An aluminum–nitrogen defect pair (Al_{La}–N_{O}) in hexagonal lanthanum oxide (charge 0, spin 1/2, on the O site with 6 La at a mean 2.73 Å, about Cs symmetry, nucleus: La with 6 O at 2.38 to 2.75 Å and 1 N at 2.70 Å, 2.7 Å from the atom with the most spin, mean of 2 alike) was studied in HSE06 (remark: this charge is never the stable one; the isotropic part lacks core polarization), where its lanthanum-139 principal hyperfine constant closest to zero equals -11.6 MHz, its lanthanum-139 principal hyperfine constant A_2 (second largest in magnitude) equals -18.8 MHz and its ¹³⁹La A-tensor principal component (largest in magnitude) equals -21.9 MHz.